Task: estimate the HSE06 result for Mg23OsMo8O48 [R3].
Answer: atomic volume 10.4 Å^3/atom

Q: What does r2SCAN give for Y2WO6 [P4_2/mnm]?
A: The theoretical energy gap is 3.09 eV.